Simulation summary

r²SCAN run on Li4Pb2SnGeS4Se4 (P2, monoclinic) (remark: doubtful: the cell and its end members may not have kept one structure) finished: mixing enthalpy with respect to P2 Li2PbSnS2Se2 and P2 Li2PbGeS2Se2 = 4.201 meV/atom